compound	space group	functional	volume [Å³/atom]
NaLi2Cl3	#36	r2SCAN meta-GGA	23